## PtSnS3Se (P3m1)
GGA-PBE results
calculated band gap: 0.56 eV

## ZrGe3Si2N8 (C2), +1.5% biaxial strain in the (001) plane
DFT-LDA results
calculated band gap: 1.71 eV

## HfSiC2 (P6_3mc, No. 186)
PBE0 results
calculated band gap: 2.57 eV

## ordered ZnSe0.5Te0.5 (P3m1, No. 156), -2.4% [0001] uniaxial strain
HSE06@PBE results
calculated band gap: 1.43 eV
experimental value: unstrained ZnSe0.5Te0.5 (alloy, F-43m): band gap = 2.12 eV